Computed values

| formula | space group | case | theory | result |
|---|---|---|---|---|
| α-BeH2 | Ibam | - | r²SCAN | F_vib(50 K) 184 meV per atom; F_vib(100 K) 184 meV per atom; F_vib(200 K) 182 meV per atom; F_vib(298 K) 176 meV per atom; F_vib(600 K) 140 meV per atom; F_vib(1000 K) 54 meV per atom |
| Ni2MgO4 | I41/a | at 600 K | r2SCAN+U | phonon thermal conductivity 10 W/m·K; κ_lat without phonon-isotope scattering 10 W/m·K; lattice thermal conductivity including grain-boundary scattering (100 nm grains) 6.9 W/m·K; lattice component of thermal diffusivity 2.6 mm²/s; isochoric heat capacity per unit volume 3.83 MJ/(m³ K); heat-capacity-weighted relative anharmonic linewidth (% of phonon frequency) 2.1 |